[HSE] substitutional N on an O site near the amorphous HfO2/amorphous InGa3Zn2O8 interface, a-InGa3Zn2O8 side, 0.6 Å from interface 1, local coordination 1 Ga + 1 Hf + 1 Zn (remark: one site in one model; the glass itself may hold the carrier; includes a wider rearrangement of the stack; not converged with the cell's size; an unsure charge correction; this method missed its lab check; includes rebonding): ΔQ between the relaxed geometries of charge states +5 and +3 = 29.6 amu^½ Å
[HSE] zinc-blende AlAs (F-43m), point defect V_As, spin state with total moment 0 μB for defect charge +3 and 1 μB for defect charge +2 (remark: one charge is never the lowest (negative U)): mass-weighted atomic displacement between the relaxed +3 and +2 charge states = 3.69 amu^½ Å, maximum atomic displacement between charge states +3 and +2 = 0.33 Å
[HSE] V_O near the a-ZrO2/a-SiO2 interface, interface 2, depth 5.6 Å into a-SiO2, 2 silicon neighbors (remark: one site in one model; includes a wider rearrangement of the stack; not converged with the cell's size; this method missed its lab check; includes rebonding): ΔQ between the relaxed geometries of charge states +2 and 0 = 17.9 amu^½ Å
[HSE] β-N4Si3 (P6_3/m), nearest-neighbor O_N–O_i pair, N site, CN = 3 (Si), d_avg = 1.74 Å, M = 1 μB (q = -2), 0 μB (q = -3) (remark: one charge is never the lowest (negative U)): mass-weighted atomic displacement between the relaxed -2 and -3 charge states = 5.40 amu^½ Å, maximum atomic displacement between charge states -2 and -3 = 1.00 Å
[DD-r2SCAN] A-type La2O3, point defect Co_La, spin state with total moment 6 μB for defect charge +2 and 5 μB for defect charge +1 (remark: the same atoms are lower as another defect; the spin is unsure): mass-weighted atomic displacement between the relaxed +2 and +1 charge states = 3.65 amu^½ Å, maximum atomic displacement between charge states +2 and +1 = 0.25 Å
[HSE] HfO4Zr (Pc), nearest-neighbor Ga_Hf–V_O pair, O position, neighbour shell 2 Hf + 1 Zr averaging 2.11 Å, spin moment 1 μB at q = 0, 0 μB at q = -1 (remark: one charge is never the lowest (negative U)): mass-weighted atomic displacement between the relaxed 0 and -1 charge states = 7.06 amu^½ Å, maximum atomic displacement between charge states 0 and -1 = 0.80 Å
[DD-r2SCAN] ZB AsGa, nearest-neighbor Ga_As–V_As pair, M_tot = 1 μ_B at q = 0, M_tot = 0 μ_B at q = -1, metastable state at q = -1: mass-weighted atomic displacement between the relaxed 0 and -1 charge states = 3.11 amu^½ Å, maximum atomic displacement between charge states 0 and -1 = 0.18 Å
[HISS] wurtzite OZn (P6_3mc), point defect As_Zn, spin state with total moment 1 μB for defect charge +2 and 0 μB for defect charge +1 (remark: one charge is never the lowest (negative U)): mass-weighted atomic displacement between the relaxed +2 and +1 charge states = 7.16 amu^½ Å, maximum atomic displacement between charge states +2 and +1 = 1.20 Å
[HSE] zinc-blende GeSi, nearest-neighbor P_Si–V_Ge pair, chemically ordered alloy, total spin moment of 0 μ_B in the -1 charge state and 1 μ_B in the -2 charge state (remark: the same atoms are lower as another defect): mass-weighted atomic displacement between the relaxed -1 and -2 charge states = 2.44 amu^½ Å, maximum atomic displacement between charge states -1 and -2 = 0.19 Å
[HISS] C (Fd-3m), N on C's site, net spin 0 μB at charge +1 and 1 μB at charge 0: mass-weighted atomic displacement between the relaxed +1 and 0 charge states = 1.49 amu^½ Å, maximum atomic displacement between charge states +1 and 0 = 0.26 Å
[DD-r2SCAN] zinc-blende CSi, point defect F_C, spin state with total moment 0 μB for defect charge +3 and 1 μB for defect charge +2: mass-weighted atomic displacement between the relaxed +3 and +2 charge states = 0.59 amu^½ Å, maximum atomic displacement between charge states +3 and +2 = 0.10 Å
[HISS] rutile GeO2 (P42/mnm), Au on Ge's site, net spin 0 μB at charge +1 and 1 μB at charge 0, in a metastable form at charge 0: mass-weighted atomic displacement between the relaxed +1 and 0 charge states = 1.42 amu^½ Å, maximum atomic displacement between charge states +1 and 0 = 0.16 Å
[r²SCAN] monoclinic HfO2, nearest-neighbor Sc_Hf–Cu_i pair, M_tot = 0 μ_B at q = 0, M_tot = 1 μ_B at q = -1, metastable state at q = 0 (remark: one charge is never the lowest (negative U)): mass-weighted atomic displacement between the relaxed 0 and -1 charge states = 2.88 amu^½ Å, maximum atomic displacement between charge states 0 and -1 = 0.18 Å
[r²SCAN] wurtzite AlN (P6_3mc), nearest-neighbor Mg_Al–H_i pair, spin state with total moment 1 μB for defect charge +1 and 0 μB for defect charge 0 (remark: one charge would lose its carrier to a band): mass-weighted atomic displacement between the relaxed +1 and 0 charge states = 0.59 amu^½ Å, maximum atomic displacement between charge states +1 and 0 = 0.06 Å
[DD-r2SCAN] alpha-CaF2, point defect F_i, spin state with total moment 1 μB for defect charge 0 and 0 μB for defect charge -1: mass-weighted atomic displacement between the relaxed 0 and -1 charge states = 3.22 amu^½ Å, maximum atomic displacement between charge states 0 and -1 = 0.25 Å
[HSE] rutile O2Sn, point defect Os_Sn, M_tot = 2 μ_B at q = +2, M_tot = 3 μ_B at q = +1, metastable state at q = +2: mass-weighted atomic displacement between the relaxed +2 and +1 charge states = 1.60 amu^½ Å, maximum atomic displacement between charge states +2 and +1 = 0.09 Å
[HSE] bixbyite In2O3 (Ia-3), Te on O's site, net spin 0 μB at charge +2 and 1 μB at charge +1 (remark: one charge is never the lowest (negative U)): mass-weighted atomic displacement between the relaxed +2 and +1 charge states = 3.63 amu^½ Å, maximum atomic displacement between charge states +2 and +1 = 0.20 Å
[HSE] monoclinic GaInO4Zn (P2/m), nearest-neighbor Al_Ga–V_Zn pair, ordered cation arrangement, net magnetization 1 μB (q = +1), 0 μB (q = 0) (remark: one charge is never the lowest (negative U)): mass-weighted atomic displacement between the relaxed +1 and 0 charge states = 3.23 amu^½ Å, maximum atomic displacement between charge states +1 and 0 = 0.28 Å
[DD-r2SCAN] 2H-S2W (P6_3/mmc), point defect H_i, M_tot = 0 μ_B at q = +1, M_tot = 1 μ_B at q = 0, metastable state at q = +1: mass-weighted atomic displacement between the relaxed +1 and 0 charge states = 2.30 amu^½ Å, maximum atomic displacement between charge states +1 and 0 = 1.14 Å
[HSE] interstitial H near the interface of Hf0.5Zr0.5O2/SiO2 on Si(001), 0.7 Å into the amorphous SiO2 from interface 2, the first interface of SiO2 with Hf0.5Zr0.5O2, bonded to 1 O at charge +1, bonded to 1 Hf + 1 Zr at charge -1 (remark: one site in one model; its depth differs with its charge; this method missed its lab check; includes rebonding): ΔQ between the relaxed geometries of charge states +1 and -1 = 12.1 amu^½ Å
[HISS] alpha-Al2O3, nearest-neighbor La_Al–V_O pair, M_tot = 0 μ_B at q = +2, M_tot = 1 μ_B at q = +1, metastable state at q = +2: mass-weighted atomic displacement between the relaxed +2 and +1 charge states = 2.29 amu^½ Å, maximum atomic displacement between charge states +2 and +1 = 0.19 Å
[HSE] an N vacancy near the interface of HfO2 on GaN(0001), 3.5 Å into the GaN from interface 2, the N face, (000-1), of GaN against HfO2, at a site bonded to 4 Ga (remark: one site in one model; this method missed its lab check; includes rebonding): ΔQ between the relaxed geometries of charge states +1 and -1 = 11.3 amu^½ Å
[HISS] diamond-cubic Ge, nearest-neighbor Al_Ge–N_Ge pair, spin state with total moment 1 μB for defect charge -1 and 0 μB for defect charge -2 (remark: one charge is never the lowest (negative U)): mass-weighted atomic displacement between the relaxed -1 and -2 charge states = 3.61 amu^½ Å, maximum atomic displacement between charge states -1 and -2 = 0.30 Å
[HSE] substitutional Si on an Al site near the amorphous Al2O3/amorphous SiO2 interface, interface 2, depth 4.9 Å into a-Al2O3, 5 oxygen neighbors (remark: one site in one model; a metastable level; the glass itself may hold the carrier; involves a charge at which the stack's own anions bond to each other; this method missed its lab check; includes rebonding): ΔQ between the relaxed geometries of charge states +3 and +2 = 4.4 amu^½ Å
[HSE] α-quartz O2Si (P3_221), nearest-neighbor Zr_Si–O_i pair, spin state with total moment 1 μB for defect charge +1 and 0 μB for defect charge 0 (remark: it has rearranged away from the named sites): mass-weighted atomic displacement between the relaxed +1 and 0 charge states = 12.50 amu^½ Å, maximum atomic displacement between charge states +1 and 0 = 1.14 Å
[HSE] extra O atom at an interstitial site near the amorphous Al2O3/amorphous InGa3Zn2O8 interface, 4.4 Å into amorphous InGa3Zn2O8 from interface 1, bonded to 1 In + 2 O at charge +2 and to 1 Ga + 1 In + 1 Zn at charge -2 (remark: one site in one model; a metastable level; the glass itself may hold the carrier; the defect moves or rebonds away from this site; its depth differs with its charge; this method missed its lab check; includes rebonding): ΔQ between the relaxed geometries of charge states 0 and -1 = 12.3 amu^½ Å
[DD-r2SCAN] Si-I, nearest-neighbor Bi_Si–Te_Si pair, spin state with total moment 1 μB for defect charge +2 and 0 μB for defect charge +1 (remark: one charge is never the lowest (negative U); it has rearranged away from the named sites; the pair isn't bound at some charges): mass-weighted atomic displacement between the relaxed +2 and +1 charge states = 9.02 amu^½ Å, maximum atomic displacement between charge states +2 and +1 = 0.59 Å
[DD-r2SCAN] monoclinic Ga2O3, nearest-neighbor S_O–V_Ga pair, Ga site with 4 O neighbours at a mean 1.84 Å and O site with 3 Ga neighbours at a mean 1.87 Å, magnetic moment 1 μ_B at q = 0 and 0 μ_B at q = -1 (remark: the same atoms are lower as another defect): mass-weighted atomic displacement between the relaxed 0 and -1 charge states = 3.54 amu^½ Å, maximum atomic displacement between charge states 0 and -1 = 0.31 Å
[r²SCAN] m-O2Zr, point defect As_Zr, spin state with total moment 1 μB for defect charge -2 and 0 μB for defect charge -3 (remark: one charge is never the lowest (negative U); the same atoms are lower as another defect): mass-weighted atomic displacement between the relaxed -2 and -3 charge states = 3.11 amu^½ Å, maximum atomic displacement between charge states -2 and -3 = 0.24 Å
[HISS] sphalerite SeZn, point defect Se_Zn, spin state with total moment 1 μB for defect charge +1 and 0 μB for defect charge 0: mass-weighted atomic displacement between the relaxed +1 and 0 charge states = 4.11 amu^½ Å, maximum atomic displacement between charge states +1 and 0 = 0.34 Å
[HSE] extra O atom at an interstitial site near the amorphous HfO2/amorphous InGaZnO4 interface, at a depth of 5.5 Å in amorphous HfO2 from interface 2, bonded to 2 Hf + 1 O for q = +2 and to 3 Hf for q = -2 (remark: one site in one model; the defect moves or rebonds away from this site; not converged with the cell's size; this method missed its lab check; includes rebonding): ΔQ between the relaxed geometries of charge states 0 and -2 = 17.5 amu^½ Å
[r²SCAN] zinc-blende SZn (F-43m), point defect Ge_Zn, spin state with total moment 1 μB for defect charge +1 and 0 μB for defect charge 0: mass-weighted atomic displacement between the relaxed +1 and 0 charge states = 2.15 amu^½ Å, maximum atomic displacement between charge states +1 and 0 = 0.16 Å